| Compound | System | Functional | Result |
|---|---|---|---|
| hydrogen-passivated Si(100)-2×1 surface with one H bonded to each dimer Si atom | reaction Si-H* + SiH3(NSi2H6) → Si-SiH3* + disilazane (ligand exchange on a hydrogen-ended surface), computational cell spanning 1.18 nm^2 | r2SCAN+rVV10 | length of the new Si-Si bond in the product 2.33 Å |
| hydrogen-terminated 4H-SiC(0001) surface | reaction SiCl2(g) + H* → SiHCl2* (insertion in a surface bond) at a surface Si atom, 0.98 nm² simulation cell | r2SCAN+rVV10 | product-state bond length of the newly formed Si–Si bond 2.46 Å; bond distance of the new Si-H bond in the product state 1.47 Å |